Simulation summary

amorphous InGaZnO4, O atom (bonded to 1 In, 1 Ga and 1 Zn; to 1 In, 1 Ga and 2 Zn without the defect; 2.58 Å from the defect) at an O vacancy holding one H (charge -1; as H on metal; the missing O was bonded to 3 In and 1 Zn; nearest metals In at 2.1 Å, Zn at 2.3 Å, In at 2.5 Å, In at 2.8 Å and Ga at 3.0 Å) by DFT (r2SCAN) (remark: not checked against measurements; a learned potential made the glass; it may ionize in a larger cell; metals trap two of the electrons, and in HSE06 such forms are almost never as stable as charge +1; includes a lasting rearrangement of the glass; without the cell's charged background, about 0.2 eV higher per unit of positive charge; with the core hole its sign may differ) -> initial-state O 1s binding energy relative to the average for oxygen in the defect-free film -0.16 eV, initial-state contribution to the O 1s binding energy shift, referenced to the same atom with no defect present -0.25 eV